## NaMg2AlS4 (I-42m), +2.4% biaxial strain parallel to (100), zero out-of-plane strain
PBEsol results
static dielectric constant κ: 7.2

## In2Al3P5 (I-4m2)
PBEsol results
static dielectric constant κ: 11.7